* orthorhombic AlB₃N₄ (Imm2, #44), under 3 GPa: GFN1-xTB (tight binding) (remark: doubtful: it relaxed to a cell whose proportions differ from the given one's by over 8%) hole effective mass (harmonic mean over directions) 2.364 m_0
* Sn6MgZnO8, sheet, +2% biaxial strain in its plane: DFT (r2SCAN) hole effective mass (harmonic mean over directions) 4.761 m_0, strain energy 7.454 meV atom⁻¹, average in-plane stress (tensile positive) 1.709 N/m
* YSc2Ga2N5 (R3m): DFT (PBEsol) hole effective mass (harmonic mean over directions) 0.644 m_0
* tetragonal Pb₂ZrTiO₆ (P4/mmm, #123): mBJ hole effective mass (harmonic mean over directions) 0.536 m_0